First-principles data

crystal & space group & case & method & remark & result \\
\hline
gas-phase dissociative ionization e⁻ + In(O)Me → InMe + O⁺ + 2 e⁻ & - & - & CCSD(T)//ωB97X-D3(BJ) & not checked against measurements & thermochemical onset at 0 K 16.95 eV \\
MoSi2 & I4/mmm & Ge on Mo's site at the stacking fault on (110), with a shift of 1/4[1-11] & DFT (r2SCAN) & - & Q_Bader(Ge), site nearest the fault plane -0.11 e; nearest-neighbor distance of Ge on the site nearest the fault plane 2.494 Å; Bader charge on Ge in the bulk-like region far from the fault -0.04 e; nearest-neighbor distance of Ge far from the fault 2.684 Å; relaxation volume far from the fault 7.4 Å3 \\
CH3CH(CH3)CH3 adsorbed on Ru/Si-terminated CsCl-type RuSi(110) & - & - & r2SCAN+rVV10//rev-vdW-DF2 & the same calculation in rev-vdW-DF2 missed its lab check on binding energies & harmonic ΔG_ads at 200 °C, 10 Pa 0.55 eV; harmonic ΔG_ads at 300 °C, 10 Pa 0.77 eV; harmonic ΔG_ads at 400 °C, 10 Pa 1.00 eV \\
c-BN & - & chromium substituting for boron, lowest formation energy configuration for each q & hybrid DFT (HSE06) & not checked against measurements & ΔE_f (q = 0) at a hydrostatic volume change ΔV/V_0 = -1.5% 396 meV; ΔE_f (q = 0) at a hydrostatic volume change ΔV/V_0 = +1.5% -386 meV; formation energy shift for q = 0 under -2% in-plane biaxial strain on (001), energetically preferred orientation 724 meV; formation energy shift for q = 0 under +2% in-plane biaxial strain on (001), energetically preferred orientation -911 meV; formation enthalpy change of the defect in charge state 0 with uniaxial loading along [110] to -1% strain, preferred orientation 163 meV; formation enthalpy change of the defect in charge state 0 with uniaxial loading along [110] to +1% strain, preferred orientation -296 meV \\
orthorhombic Mg2Cu & Fddd & top surface (011), transport along [100], monocrystalline, completely diffuse boundary scattering, a shortest and c longest lattice parameter & r2SCAN + a Boltzmann size-effect model & not checked against measurements; its bulk resistivity comes from a calculation that missed its lab check & ρ(295 K) of a square wire, w = h = 5 nm 25.7 uOhm cm; ρ(295 K) of a square wire, w = h = 10 nm 15.5 uOhm cm; ρ(295 K) of a square wire, w = h = 20 nm 10.3 uOhm cm \\
a-Si3N4 with 4.3 NH2/nm² and 4.3 NH/nm² & - & reaction N-H* + Hf(MeCp)2Me(OMe) → N-Hf(MeCp)2(OMe)* + CH4 (Hf(MeCp)2Me(OMe) = methoxo(methyl)bis(methylcyclopentadienyl)hafnium) at a full inhibitor layer of acetylacetone (enol) (bound by Hacac + NH2* → C5H7O2* + NH3; 3.4 per nm²), less one molecule per cell,, 1.16 nm² supercell & rev-vdW-DF2//r2SCAN+rVV10 & not checked against measurements; an unconfirmed saddle; its edge-sharing tetrahedra may be unusually reactive; one patch of a glass that a learned potential made; the slab has a lower form & transition-state level, with the zero of energy at the separated reactants 1.41 eV; activation barrier relative to the adsorbed state 2.21 eV; inhibitor-induced shift in transition-state energy (inhibited minus uninhibited surface, each at its best site) 1.23 eV \\
defect complex of an oxygen vacancy and an added hydrogen atom near the a-Al2O3/a-InGaZnO4 heterointerface & - & z = 0.7 Å into amorphous InGaZnO4, with z = 0 at interface 2 & TASK & one site in one model; the glass itself may hold the carrier; the passivant doesn't stay bonded at the defect; an unsure charge correction; the same calculation in HSE06 missed its lab check & E_t − E_v (+3/+1), a-InGaZnO4 1.72 eV \\
gaseous Bi(OtBu) & - & name: (tert-butoxo)bismuth & binary-encounter-Bethe (BEB) theory on Hartree-Fock orbitals with an ωB97M-V threshold & not checked against measurements & Maxwellian-averaged ionization rate coefficient at an electron temperature of 2 eV 9.2e-16 m³/s; Maxwellian-averaged ionization rate coefficient at an electron temperature of 3 eV 5.3e-15 m³/s; Maxwellian-averaged ionization rate coefficient at an electron temperature of 5 eV 2.7e-14 m³/s; Maxwellian-averaged ionization rate coefficient at an electron temperature of 10 eV 1.2e-13 m³/s \\
the gas-phase dissociative ionization e⁻ + PO → P + O⁺ + 2 e⁻ & - & - & B2GP-PLYP-D3(BJ)//ωB97X-D3(BJ) & not checked against measurements & thermochemical onset at 0 K 19.69 eV \\
oxygen vacancy near the interface of (0001)-oriented GaN with Al2O3 & - & 3.2 Å deep in a-Al2O3 on N-face GaN (000-1), interface 2, 3 Al neighbours, Fermi level at the GaN valence-band maximum, chemical potential from the O2 molecule & HISS & one site in one model; includes a wider rearrangement of the stack; not converged with the cell's size; a lower structure may be missing; not checked against measurements & E_f (q = +2) -0.08 eV \\
gaseous V(NHtBu)4 & - & - & PBE0-D3(BJ) & - & electric dipole moment 0.25 D; energy of the highest-lying occupied molecular orbital -5.83 eV; calculated HOMO/LUMO gap, ΔE_H-L 5.05 eV; zero-point correction 1448.8 kJ/mol; standard-state entropy at 298 K 773 J/(mol K); wavenumber of the strongest IR-active mode in the harmonic approximation 1254 cm⁻¹ \\
gaseous tris(acetylacetonato)indium (In(acac)3) & - & C atom (bonded to O and 2 C; one of 6 alike), free molecule & r2SCAN ΔSCF on r2SCAN+rVV10 geometries & its lab check passed, but lacked some of these elements & vacuum-referenced C 1s core-level binding energy calibrated against one experimental peak 292.23 eV; XPS chemical shift of C 1s vs. C bonded to 4 H in CH4(g) 1.39 eV; initial-state contribution to the C 1s core-level shift relative to C bonded to 4 H in gas-phase CH4 2.84 eV; final-state relaxation contribution to the C 1s chemical shift from carbon bonded to 4 hydrogen atoms in the free CH4 molecule -1.45 eV \\
gaseous GeF(OH)2 & - & name: fluorodihydroxogermanium & ωB97M-V//ωB97X-D3(BJ) & not checked against measurements & vertical ionisation energy (VIE) 9.68 eV; adiabatic ionisation energy 8.42 eV; vertical electron affinity 1.97 eV; EA (adiabatic) 2.93 eV; vertical photodetachment energy of the anion 3.69 eV \\
the reaction Rh(cyclo[C(CH2)CHCHCHCH])(chd)* → Rh(chd)* + cyclo[C(CH2)CHCHCHCH]* on Rh(111) & - & chd: 1,3-cyclohexadiene & r2SCAN+rVV10//rev-vdW-DF2 & this method puts whole depositions too far uphill; the slab's lower magnetic state isn't used & energy of reaction with all species adsorbed separately -0.23 eV \\
F at the coincidence interface of Mo(001) with TiN(001) & - & most stable interstitial site, one solute atom per 0.79 nm², matched at 8:9 surface cells, rotated by 45°, TiN strained by -0.7% and -0.7% & DFT (r2SCAN) & not checked against measurements; an idealized interface, with no sites tried inside the TiN & impurity segregation energy with respect to the substitutional position in bulk Mo (negative = attractive) -2.98 eV \\
wurtzite Al0.83Sc0.17N with Lu on 12.5% of the cation sites & - & stress-free, one quasi-random Al34Sc8Lu6N48 cell & DFT-PBEsol & - & open-circuit longitudinal sound velocity along the c axis 7.59 km s⁻¹ \\